Formula, Space group, Case, Method, Remark, Result
WSi2, I4/mmm, "free-standing 2.27 nm thick (110) film, 10 atomic layers", PBEsol on rescaled r²SCAN geometries, this method missed its lab check on elements' work functions, work function 4.36 eV
amorphous HfAl2O5, -, "reaction Al-O + NH3 → Al-NH2 + H-O of one molecule with one Al-O bond, at one 1.83 Å bond picked for a low transition state and for a low product, with the attacked Al bonded to 4 O, and the leaving O to 2 Al and 1 Hf at angles of 109° and 132° to the bond", r²SCAN+rVV10, "barely checked against measurements; a learned potential made the glass; other bonds change too; probably about 0.2 eV too low, to judge by coupled cluster on molecules; the search is unsure in glasses with a metal", ΔE‡ (relative to the separated gas molecule and glass) 1.25 eV
a-InGaZnO₄ at a low density of 4.75 g/cm³, -, "O atom (bonded to 1 In, 1 Ga and 1 Zn; 3.45 Å from the defect) at interstitial H (charge -1; as a hydroxyl; nearest metals Ga at 2.4 Å, Ga at 2.5 Å, Zn at 2.5 Å, Zn at 3.2 Å and In at 3.4 Å)", LAK on r²SCAN geometries, "such values missed their lab check; a learned potential made the glass; metals trap two of the electrons, and in HSE06 such forms are almost never as stable as charge +1; includes a lasting rearrangement of the glass", C_Q (e²qQ/h) of ¹⁷O 4.04 MHz
"bare Ge(100), with buckled dimers (p(2×2))", -, "surface Ge atom (bonded to 3 Ge, and to Cl of the adsorbate; 0.6 Å below the adsorbate-free surface's top heavy atom) beside intact adsorbed HfCl4, coverage 0.78 per nm²", r²SCAN+rVV10, -, lower end of the Ge–Ge bond-length range 2.48 Å; longest Ge-Ge bond distance 2.58 Å; Ge–Cl(ads) bond length 2.52 Å
[Mn(NO₃)(H₂O)₅]+ in aqueous media, -, "octahedral, sextet, ligand bound by 1 O; ligand, in any protonation state: nitrate", ωB97M-V/SMD//B3LYP-D4 with no outer waters, -, Wiberg bond order of the Mn–O bond to the ligand 0.15; minimum Mn–water Wiberg bond order 0.15; maximum manganese–water bond order (Wiberg) 0.16
Ga2 O3, No. 12, "β-Ga2O3 structure, b < c < a, β = 104°, uniaxial strain perpendicular to (001), in-plane lattice parameters fixed", r²SCAN, -, dilatation at 1.2% applied strain in tension 1.2 %; dilatation at 3% applied strain in tension 3.0 %; dilatation at 6% applied strain in tension 6.0 %; dilatation at 7.5% applied strain in tension 7.5 %; dilatation at 9% applied strain in tension 9.0 %
uncovered TiN(100) compared with amorphous HfO₂ having an OH density of 6.7 nm⁻², -, "initial uptake of tetrakis(dimethylamido)hafnium with no inhibitor, p_precursor = 10 Pa", transition-state theory on optB88-vdW//r²SCAN+rVV10 (no better than guessing on published processes), "r2SCAN+rVV10 missed its lab check on sticking probabilities; first steps on ideal surfaces, not a film's selectivity; one patch of a glass that a learned potential made; this approach missed its lab check on selectivity; uptake on TiN(100) may be too high", log₁₀ of the uptake-rate ratio of TiN(100) to HfO₂ at 150 °C 0.0; log₁₀ of the uptake-rate ratio of TiN(100) to HfO₂ at 250 °C 0.0; log₁₀ of the uptake-rate ratio of TiN(100) to HfO₂ at 350 °C 0.0
Co2 Hf1 Si2, No. 139, -, r²SCAN + Boltzmann transport, this method missed its lab check, "phonon-limited electron mean free path at 295 K along the a axis, calculated as ρλ divided by the phonon-limited resistivity 9.47 nm; EMFP at 295 K, ∥ c (ρλ product / phonon-limited resistivity) 11.5 nm; current-weighted electron MFP along a at 295 K 10.9 nm; current-weighted electron mean free path along the c axis at 295 K 12.1 nm"